ZrLu2CaN4 in No. 65 by HSE → calculated band gap 1.02 eV
CaCuVO5H in No. 19 by r²SCAN (remark: the magnetic order is undecided) → magnetization M 0.11 μB/atom
Mg15Th in No. 187 by BEEF-vdW → mean atomic volume 24.3 Å^3/atom
Mg2Sc2N in No. 164 by r²SCAN (remark: the magnetic order is undecided) → magnetization M 0.18 μB/atom